Calculated properties

Compound	Symmetry	Theory	Linear specific heat coefficient [mJ/(mol K²)]
BaSrBiSb2	No. 44	PBEsol with the coupling to phonons	10.23
HfBe2	No. 194	PBEsol with the coupling to phonons	1.89
AgInSe2	R-3m	PBEsol with the coupling to phonons	8.34
L11 PdAg	No. 166	PBEsol with the coupling to phonons	2.69